First-principles data

Formula	Case	Functional	Remark	Isotropic 73Ge hyperfine parameter at the most spin-polarized atom in charge state +1 [MHz]
Ge dangling bond (backed by two Si and one Ge) with added OH near the interface of SiO2 on relaxed Si0.75Ge0.25(001)	depth in Si0.75Ge0.25 = 0.9 Å, relative to interface 1	HSE	one site in one model; the passivant also bonds to other atoms; its rebonding leaves an atom further out short of a bond; this method missed its lab check	-92.7